{"formula": "SnO2(110) (rutile, fluorinated, F coverage 9.3 nm⁻²)", "case": "ligand transfer F* + Si(CH3)4 → CH3* + SiF(CH3)3, which hands CH3 to a top Sn atom (originally bonded to 5 O and 1 F), surface area of 1.29 nm² per cell", "xc": "HSE06-D3(BJ)//r2SCAN+rVV10", "remark": "r2SCAN+rVV10 missed its lab check on barriers; a higher saddle may lie on the way; a lower path may exist; sensitive to the slab's thickness; the product has a lower form", "overall barrier height with desorption, max(Ej − Ei) for state j after state i [eV]": 1.49}
{"formula": "alpha-cristobalite SiO2 (101) surface, single silanol coverage 4.9 /nm²", "case": "reaction O-Sb(OEt)2* + Te(SiMe3)2 → O-Sb(OEt)(Te(SiMe3))* + SiMe3(OEt) (ligand swap with a co-reactant; following O-H* + Sb(OEt)3 → O-Sb(OEt)2* + EtOH; the grafted Sb is bonded to one O of the surface), A = 1.63 nm² per surface cell", "xc": "HSE06-D3(BJ)//r2SCAN+rVV10", "remark": "not checked against measurements; includes a rearrangement after desorption", "overall kinetic barrier for reaction and desorption (largest cumulative climb between any state and a later one) [eV]": 0.93}
{"formula": "outward O transport at the C49-TiSi2(021) surface terminated by Si", "case": "axes a < c < b, 1.2 O atoms/nm², from its most stable site up to 2.37 Å deep to that on the surface", "xc": "RPBE on rescaled rev-vdW-DF2 geometries", "remark": "not checked against measurements; the real surface would probably be partly covered by its own adatoms; metastable, as a structure with a displaced host atom lies lower; the saddle leads to a state with a displaced host atom", "overall ΔE‡ (no ZPE correction) [eV]": 0.30}
{"formula": "inward diffusion of O at the Al/Ru-terminated RuAl(110) surface", "case": "the most weakly bound atom of an adsorbed layer of 10.5 O atoms/nm² (8 per cell), with the others left on the surface, from its most stable site up to 2.15 Å deep to that 2.15 to 4.3 Å deep", "xc": "r2SCAN+rVV10 on rescaled rev-vdW-DF2 geometries", "remark": "not checked against measurements; the slab may have a lower magnetic state", "overall ΔE‡ (no ZPE correction) [eV]": 2.13}
{"formula": "H migration at Mo(100) (toward the bulk)", "case": "1.3 H/nm², most stable site at depth ≤ 2.15 Å → most stable site at 2.15–4.3 Å depth", "xc": "r2SCAN+rVV10 on rescaled rev-vdW-DF2 geometries", "remark": "the same calculation in rev-vdW-DF2 missed its lab check", "overall ΔE‡ (no ZPE correction) [eV]": 0.39}
{"formula": "fluorinated monoclinic HfO2(-111), with 18.3 F per nm²", "case": "ligand transfer F* + SiH4 → H* + SiH3F, which hands H to a top Hf atom (originally bonded to 5 F and 3 O), 1.31 nm² cell", "xc": "RPBE//r2SCAN+rVV10", "remark": "r2SCAN+rVV10 missed its lab check on barriers; the product has a lower form; the starting site has a lower form; the surface is metastable, as it has a lower form", "overall barrier height with desorption, max(Ej − Ei) for state j after state i [eV]": 1.46}
{"formula": "hydroxylated monoclinic ZrO2(-111) with 4.5 bridging OH/nm²", "case": "reaction O-H* + Zr(NMe2)4 → O-Zr(NMe2)3* + HNMe2 (first ligand exchange), A = 1.33 nm² per surface cell", "xc": "ωB97M-V//r2SCAN+rVV10", "remark": "r2SCAN+rVV10 missed its lab check on barriers; a higher saddle may lie on the way; a lower path may exist; the path ends above the lowest product, and the step's own rise may be far lower", "overall kinetic barrier for reaction and desorption (largest cumulative climb between any state and a later one) [eV]": 0.78}
{"formula": "ZnF2(110) surface", "case": "ligand transfer F* + SiCl(CH3)3 → Cl* + SiF(CH3)3, which hands Cl to a top Zn atom (originally bonded to 5 F), surface area of 1.65 nm² per cell", "xc": "r2SCAN+rVV10", "remark": "this method missed its lab check on barriers; a more strongly bound state lies off this path", "overall barrier height with desorption, max(Ej − Ei) for state j after state i [eV]": 0.93}
{"formula": "Ru(0001) with 4.0 I/nm² on the terrace", "case": "etch step *RuI + *I → RuI2(g) (the Ru is an adatom, and takes I from the terrace), surface area of 1.01 nm² per cell", "xc": "r2SCAN+rVV10", "remark": "not checked against measurements; the open-shell product is less sure", "overall barrier height with desorption, max(Ej − Ei) for state j after state i [eV]": 5.53}
{"formula": "inward migration of nitrogen at the Si/Ti-terminated (0001) surface of Ti5Si3", "case": "2.1 N/nm², most stable site at depth ≤ 2.15 Å → most stable site at 2.15–4.3 Å depth", "xc": "r2SCAN+rVV10 on rescaled rev-vdW-DF2 geometries", "remark": "not checked against measurements; the slab may have a lower magnetic state", "overall ΔE‡ (no ZPE correction) [eV]": 3.59}
{"formula": "fluorinated wz-ZnO(10-10), 11.9 F nm⁻²", "case": "ligand transfer F* + Al(C2H5)3 → C2H5* + AlF(C2H5)2, which hands C2H5 to a top Zn atom (originally bonded to 4 F and 1 O), surface area of 1.34 nm² per cell", "xc": "r2SCAN+rVV10", "remark": "this method missed its lab check on barriers; a higher saddle may lie on the way; a lower path may exist; a more strongly bound state lies off this path; its electronic state is in doubt; the surface is metastable, as it has a lower form", "overall barrier height with desorption, max(Ej − Ei) for state j after state i [eV]": 1.82}
{"formula": "outward migration of atomic nitrogen at the silicon-terminated (10-12) surface of TaSi2", "case": "surface coverage of 4.9 N atoms per nm², 5 per supercell, most weakly adsorbed atom going from its most favorable site no deeper than 2.15 Å to its most favorable surface site, the rest left on the surface", "xc": "rev-vdW-DF2", "remark": "not checked against measurements", "overall ΔE‡ (no ZPE correction) [eV]": 0.49, "zero-point vibrational energy (ZPVE) correction to the barrier height [eV]": -0.02, "ν0(300 °C) [s⁻¹]": 9.3e+12}
{"formula": "B outdiffusion at θ-CuAl2(001) (Al termination)", "case": "1.4 B atoms/nm², from the lowest-energy site at a depth of 2.15–5 Å to the lowest-energy site within 2.15 Å below the surface", "xc": "r2SCAN+rVV10 on rescaled rev-vdW-DF2 geometries", "remark": "not checked against measurements", "overall ΔE‡ (no ZPE correction) [eV]": 0.67}
{"formula": "inward diffusion of O at the Ni-terminated δ-Ni2Si(100) surface", "case": "axes b < a < c, the most weakly bound atom of an adsorbed layer of 9.6 O atoms/nm² (5 per cell), with the others left on the surface, from its most stable site on the surface to that up to 2.15 Å deep", "xc": "RPBE on rescaled rev-vdW-DF2 geometries", "remark": "not checked against measurements; metastable, as a structure with another adatom moved lies lower; magnetic, but relaxed without spin; the highest saddle may be that of a move along the surface; the saddle leads to a state with another adatom moved", "overall ΔE‡ (no ZPE correction) [eV]": 0.84}
{"formula": "H-terminated Si(110) (one H per surface Si atom)", "case": "etch step (*Si)(*SiH)2SiH + F2(g) → (*Si)(*SiH)2SiF + HF(g) (F2 replacing H), simulation cell of 1.25 nm²", "xc": "rev-vdW-DF2//r2SCAN+rVV10", "remark": "r2SCAN+rVV10 missed its lab check on barriers; a lower path may exist; for an etchant aimed at that atom, though a free one may go elsewhere; no saddle was found; the molecule's second half may instead land elsewhere or escape", "overall barrier height (greatest energy of any state above any preceding one, desorption steps included) [eV]": 0.11}
{"formula": "β-Si3N4(0001) surface with 6.0 NH2/nm² and 6.0 NH/nm²", "case": "reaction Hf-N-H* + Si2Cl6 → Hf-N-Si(SiCl3)Cl2* + HCl (next cycle's ligand exchange; following N-H* + HfCl4 → N-HfCl3* + HCl and then N-HfCl3* + NH3 → N-HfCl2(NH2)* + HCl and then N-HfCl2(NH2)* + NH3 → N-HfCl(NH2)2* + HCl and then N-HfCl(NH2)2* + NH3 → N-Hf(NH2)3* + HCl; the grafted Hf is bonded to one N and two NH2 of the surface; SiCl3 = trichlorosilyl), A = 1.50 nm² per surface cell", "xc": "HSE06-D3(BJ)//r2SCAN+rVV10", "remark": "r2SCAN+rVV10 missed its lab check on barriers; a higher saddle may lie on the way; a lower path may exist; the path ends above the lowest product, and the step's own rise may be far lower", "overall kinetic barrier for reaction and desorption (largest cumulative climb between any state and a later one) [eV]": 1.23}
{"formula": "clean zincblende ZnS(110)", "case": "etch step *Zn + *SH + HCl(g) → *Zn-Cl + H2S(g) (HCl turning SH into H2S; once the site has reacted with 1 HCl), surface area of 1.22 nm² per cell", "xc": "HSE06-D3(BJ)//r2SCAN+rVV10", "remark": "not checked against measurements; a barrierless path may exist; a better way to the gas may need less; a higher saddle may lie on the way", "overall barrier height with desorption, max(Ej − Ei) for state j after state i [eV]": 1.09}
{"formula": "LiF(100) surface", "case": "ligand transfer F* + In(CH3)3 → CH3* + InF(CH3)2, which hands CH3 to a top Li atom (originally bonded to 5 F), surface area of 1.18 nm² per cell", "xc": "rev-vdW-DF2//r2SCAN+rVV10", "remark": "r2SCAN+rVV10 missed its lab check on barriers; a higher saddle may lie on the way; no saddle was found; the ligand ends on another atom", "overall barrier height with desorption, max(Ej − Ei) for state j after state i [eV]": 2.80}
{"formula": "(11-20)-oriented α-AlF3", "case": "ligand transfer F* + AlCl(CH3)2 → Cl* + AlF(CH3)2, which hands Cl to a top Al atom (originally bonded to 5 F), surface area of 1.39 nm² per cell", "xc": "RPBE//r2SCAN+rVV10", "remark": "r2SCAN+rVV10 missed its lab check on barriers; a higher saddle may lie on the way; a lower path may exist; a more strongly bound state lies off this path", "overall barrier height with desorption, max(Ej − Ei) for state j after state i [eV]": 1.09}
{"formula": "amorphous Ta2O5 with 4.7 OH groups per square nanometer", "case": "reaction O-Ti(OiPr)3* + H2O → O-Ti(OH)(OiPr)2* + iPrOH (co-reactant's ligand exchange; following O-H* + Ti(OiPr)4 → O-Ti(OiPr)3* + iPrOH; the grafted Ti is bonded to two O and one OH of the surface), A = 1.27 nm² per surface cell", "xc": "r2SCAN+rVV10", "remark": "this method missed its lab check on barriers; one patch of a glass that a learned potential made; the barrier may be largely the molecule's release from another site; the path ends above the lowest product, and the step's own rise may be far lower", "overall kinetic barrier for reaction and desorption (largest cumulative climb between any state and a later one) [eV]": 1.79}
{"formula": "outward migration of atomic phosphorus at the silicon-terminated (011) surface of PtSi", "case": "axes b < a < c, 1.3 P atoms/nm², from its most stable site up to 2.37 Å deep to that on the surface", "xc": "r2SCAN+rVV10 on rescaled rev-vdW-DF2 geometries", "remark": "not checked against measurements; metastable, as a structure with a displaced host atom lies over 1 eV lower; the saddle leads to a state with a displaced host atom", "overall ΔE‡ (no ZPE correction) [eV]": 0.37}
{"formula": "α-Al2O3(0001) hydroxylated to 15.3 bridging OH/nm²", "case": "reaction O-H* + Sn(tBu)(NMe2)3 → O-Sn(tBu)(NMe2)2* + HNMe2 (first ligand exchange), in-plane supercell area of 1.37 nm²", "xc": "rev-vdW-DF2//r2SCAN+rVV10", "remark": "r2SCAN+rVV10 missed its lab check on barriers; a lower path may exist; includes a rearrangement after desorption", "overall kinetic barrier (largest E_later − E_earlier over all pairs of states, counting desorption) [eV]": 0.82}
{"formula": "N migration toward the Ni/Si-terminated (010) face of NiSi from just beneath it", "case": "axes b < a < c, 1.7 N atoms/nm², from its most stable site up to 2.15 Å deep to that on the surface", "xc": "rev-vdW-DF2", "remark": "not checked against measurements; a host atom moved far off its site; metastable, as a structure with a displaced host atom lies lower; a whole plane shifted sideways, so it may depend on the slab's size", "overall ΔE‡ (no ZPE correction) [eV]": 0.06, "zero-point vibrational energy (ZPVE) correction to the barrier height [eV]": -0.02, "ν0(300 °C) [s⁻¹]": 6e+12}
{"formula": "inward migration of oxygen at the Co/Si-terminated (100) surface of CoSi", "case": "O coverage 5.1 nm⁻² (4 per cell), least strongly bound atom, lowest-energy adsorption site → lowest-energy subsurface site (depth ≤ 2.15 Å), others stay on the surface", "xc": "RPBE on rescaled rev-vdW-DF2 geometries", "remark": "not checked against measurements; the saddle leads to a state with another adatom moved", "overall ΔE‡ (no ZPE correction) [eV]": 1.89}